Simulation summary

According to DFT (r2SCAN), RaSr3Ti4O12 (P4/mmm) has a formation energy of -3.40 eV per atom.
According to DFT (r2SCAN), CoNi₃Ra₄S₈ (#38) has a formation energy of -1.36 eV per atom.
At the DFT (r2SCAN) level, Ni₄Zr₃Y₂ (#14) shows a formation energy of -0.34 eV per atom.
According to DFT (r2SCAN), RhZnLa₂O₆ (#148) has a formation energy of -2.49 eV per atom.
At the DFT (r2SCAN) level, Zn₃Au₄Cu₂ (#12) shows a formation energy of -0.15 eV per atom.
At the r2SCAN+U level, CoYF₅ (#15) shows a formation energy of -3.52 eV per atom.
At the DFT (r2SCAN) level, Sn₃Au₂ (#12) shows a formation energy of -0.06 eV per atom.
According to r2SCAN+rVV10, LiSeH·H₂O (#12) has a formation energy of -0.91 eV per atom.
According to DFT (r2SCAN), Fe₂ZrP₂ (#139) has a formation energy of -0.79 eV per atom.
At the DFT (r2SCAN) level, IrSmSb (#62) shows a formation energy of -1.01 eV per atom.
At the DFT (r2SCAN) level, Ir3Ga5 (P-4n2) shows a formation energy of -0.52 eV per atom.
According to DFT (r2SCAN), FeBiOTe₂ (#1) has a formation energy of -0.45 eV per atom.
According to DFT (r2SCAN), NiSrN (#62) has a formation energy of -0.65 eV per atom.
At the r2SCAN+U+rVV10 level, TiMn₃O₈ (#166) shows a formation energy of -2.09 eV per atom.
According to DFT (r2SCAN), Ga₄RuSc₅ (#123) has a formation energy of -0.67 eV per atom.
At the DFT (r2SCAN) level, Ga₂AgPtCa (#129) shows a formation energy of -0.66 eV per atom.
At the r2SCAN+rVV10 level, GaInCa₂Te₅ (#36) shows a formation energy of -1.01 eV per atom.
At the DFT (r2SCAN) level, GaZnSr (#187) shows a formation energy of -0.41 eV per atom.
At the DFT (r2SCAN) level, Sr2YBiO6 (C2/m) shows a formation energy of -2.66 eV per atom.
According to DFT (r2SCAN), YGe (#62) has a formation energy of -0.97 eV per atom.
According to r2SCAN+rVV10, SmTlGeBr₆ (#149) has a formation energy of -1.33 eV per atom.
At the DFT (r2SCAN) level, Ni₄CoFe (#11) shows a formation energy of -0.05 eV per atom.
At the DFT (r2SCAN) level, Zn₂₂Hf (#227) shows a formation energy of -0.06 eV per atom.
According to r2SCAN+U, FeCu₂F₆ (#14) has a formation energy of -2.04 eV per atom.
According to r2SCAN+rVV10, La₄GeP₂ (#63) has a formation energy of -1.34 eV per atom.
At the r2SCAN+U level, ThMn₂O₆ (#12) shows a formation energy of -2.60 eV per atom.
According to DFT (r2SCAN), Fr2MgF4 (I4/mmm) has a formation energy of -3.27 eV per atom.
According to DFT (r2SCAN), AgCrTiS4 (P1) has a formation energy of -1.05 eV per atom.
At the DFT (r2SCAN) level, ZnIr₃Sc₂Si₄ (#115) shows a formation energy of -0.84 eV per atom.
According to r2SCAN+rVV10, TaSe₃ (#11) has a formation energy of -0.72 eV per atom.
At the r2SCAN+U level, Nb₂CeRb₂O₇ (#63) shows a formation energy of -2.99 eV per atom.
According to DFT (r2SCAN), LaY2AlN (P4/mmm) has a formation energy of -0.95 eV per atom.